## Ga2MgS4 in I-4
HSE06 results
calculated bandgap: 4.0 eV